DFT results

Sr₂Pd₃O₅ in No. 65 was studied in PBEsol+U, where its density of states within about 0.2 eV of the Fermi energy equals 0.686 states/eV per atom.